First-principles data

DFT (LDA) run on Co4As3PSeS3 (space group R3) (remark: doubtful: it includes the strain energy of another functional's geometry) finished: formation energy from the elements = -0.64 eV/atom